{"formula": "yttrium monoxide (YO)", "sg": "P3̄m1", "xc": "r2SCAN+rVV10", "electron density of states mass [m_e]": 2.0, "effective density of conduction states at 300 K [per cm³]": 7.1e+19, "distance to the next conduction band [eV]": 0.70, "hole mass [m_e]": 2.0, "hole density of states mass [m_e]": 8.4, "effective density of valence states at 300 K [per cm³]": 6.1e+20}
{"formula": "CaV(BO3)2", "sg": "P-1", "xc": "r2SCAN+U", "electron density of states mass [m_e]": 3.6, "effective density of conduction states at 300 K [per cm³]": 1.7e+20, "distance to the next conduction band of its spin [eV]": 0.00, "distance to the conduction bottom of the other spin [eV]": 0.81, "hole mass [m_e]": 3.6, "hole density of states mass [m_e]": 3.4}
{"formula": "cubic lutetium pyrogermanate", "xc": "DFT-r2SCAN", "electron density of states mass [m_e]": 0.33, "effective density of conduction states at 300 K [per cm³]": 4.8e+18, "distance to the next conduction band [eV]": 1.51, "hole mass [m_e]": 2.2, "hole density of states mass [m_e]": 9.3, "effective density of valence states at 300 K [per cm³]": 7.1e+20}
{"formula": "ThLa₂S₅", "sg": "Pnma", "xc": "DFT-r2SCAN", "electron density of states mass [m_e]": 0.80, "effective density of conduction states at 300 K [per cm³]": 1.8e+19, "distance to the next conduction band [eV]": 0.30, "hole mass [m_e]": 0.87, "hole density of states mass [m_e]": 0.83, "effective density of valence states at 300 K [per cm³]": 1.9e+19}